According to MACE-MPA-0 (machine-learned potential), trigonal SnGeSi2Se8 (space group No. 143) has an energy of formation of -0.1 eV/atom.

At the vdW-DF-cx level, monoclinic GeHf3O8 (space group No. 5) (remark: doubtful: it includes the strain energy of another functional's geometry) shows an energy of formation of -2.9 eV/atom.

At the DFT-PBE level, orthorhombic LaCo2BP (space group No. 63) shows an energy of formation of -0.6 eV/atom.

At the r2SCAN+D3(BJ) level, ReSTe (space group R3m) shows an energy of formation of -0.1 eV/atom.

According to DFT-PBE, monoclinic WMn2P12 (space group No. 15) has an energy of formation of -0.4 eV/atom.

According to MACE-MPA-0 (machine-learned potential), orthorhombic Cs2La2Sb2O (space group No. 44) has an energy of formation of -1.1 eV/atom.

According to r2SCAN+rVV10, hexagonal ThPtPb (space group No. 189) has an energy of formation of -0.9 eV/atom.

At the PET-MAD-S 1.6+D3(BJ) (machine-learned potential) level, rhombohedral ordered AlP0.6Sb0.4 (space group No. 160) shows an energy of formation of -0.4 eV/atom.

At the r2SCAN+rVV10 level, Hf2ZrGeO8 (space group Cmmm) (remark: doubtful: it includes the strain energy of another functional's geometry) shows an energy of formation of -3.4 eV/atom.

According to DFT-PBEsol, rhombohedral Cs4ZrSnI12 (space group No. 166) (remark: doubtful: it includes the strain energy of another functional's geometry) has an energy of formation of -1.3 eV/atom.

At the SevenNet-l3i5 (machine-learned potential) level, cubic CdSnAl4O8 (space group No. 216) shows an energy of formation of -2.3 eV/atom.

According to PET-OMAD-S (machine-learned potential), rhombohedral ordered Sn2.5Ge0.5C2 (space group No. 160) (remark: doubtful: it includes the strain energy of another functional's geometry) has an energy of formation of 0.7 eV/atom.

At the DFT (LDA) level, tetragonal BaSrRu2O6 (space group No. 123) (remark: doubtful: it includes the strain energy of another functional's geometry) shows an energy of formation of -2.2 eV/atom.

According to DFT-r2SCAN, hexagonal AlB3N4 (space group No. 187) (remark: doubtful: it includes the strain energy of another functional's geometry) has an energy of formation of -0.7 eV/atom.

At the DFT-r2SCAN level, trigonal CoNi2Ru (space group No. 156) (remark: doubtful: it includes the strain energy of another functional's geometry) shows an energy of formation of 0.1 eV/atom.

At the rev-vdW-DF2 level, monoclinic HfTaTe4 (space group No. 10) shows an energy of formation of -0.5 eV/atom.